First-principles data

| Formula | Symmetry | Functional | Electron effective mass [m_e] |
|---|---|---|---|
| rhombohedral Hf4TeS3H4Br4 | No. 160 | optPBE-vdW | 0.77 |
| tetragonal KRbCl4F2 | No. 123 | DFT (r2SCAN) | 0.56 |